Simulation summary

transition-state theory on HSE06-D3(BJ)//r²SCAN+rVV10 predicts that the reaction MoOCl4 → MoOCl2* + Cl* + Cl* (in which further bonds part too, opening one of the surface's Si-O bonds) on amorphous SiO2 dried to 1.4 free OH per nm², with strained Si atoms exposed (1.45 nm² cell, gas at 10 Pa) (remark: r2SCAN+rVV10 missed its lab check on sticking probabilities; a lower path may exist; one patch of a glass that a learned potential made; the slab has a lower form; with estimated vibrations) has a common logarithm of the forward reaction rate coefficient (per second, from the adsorbed state) at 250 °C of 12.1.